First-principles data

TASK predicts that the (110) LiAlTe2 surface (I-42d, tetragonal) (6.7 Å thick film) has an electron affinity χ of 3.04 eV.
HISS predicts that a two-dimensional structure of SnO (Pca21, orthorhombic) (2 ML) has an electron affinity χ of 2.72 eV. In experiments on SnO (P4/nmm), the electron affinity is 3.8 eV (printed film about 4 nm thick, UPS).
r²SCAN+D3(BJ) predicts that a sheet of NaAlP2Se6 (C2) (1 layer) has an electron affinity χ of 3.74 eV.
PBEsol gives the (010) BaO3 surface (Aea2, orthorhombic) (3.6 Å thick film) an electron affinity χ of 1.61 eV.
r2SCAN predicts that the (100) surface of MgBiS2Br (C2/m) (12.6 Å film) has an electron affinity χ of 3.87 eV.
HSEsol gives the (010) Cu2HgSiSeTe3 surface (Cm, monoclinic) (8.5 Å thick film) (remark: doubtful: the cells may differ in a second way, such as a distortion that only some of them made, so their differences needn't come from the stated change) an electron affinity χ of 4.17 eV.
HSEsol gives the (11-20) CaZrO3 surface (R3c, rhombohedral) (5.6 Å thick film) an electron affinity χ of 1.78 eV.
vdW-DF3-opt2 predicts that a (100)-oriented film of PdF4 (~12 Å thick, outermost F replaced by Br) has an electron affinity χ of 7.55 eV.
r²SCAN+D3(BJ) predicts that a two-dimensional structure of BaSbSe2F (P21/c, monoclinic) (2 ML) has an electron affinity χ of 4.31 eV.
PBEsol predicts that the (11-20) LuTlPo2 surface (R-3m, rhombohedral) (4.4 Å thick film) has an electron affinity χ of 3.56 eV.
TASK gives the (0001) In2Te3 surface (R-3c, rhombohedral) (6.7 Å thick film) an electron affinity χ of 4.43 eV.
EV93 predicts that the (010) surface of In2F3 (C2/m) (4.3 Å film) has an electron affinity χ of 3.02 eV.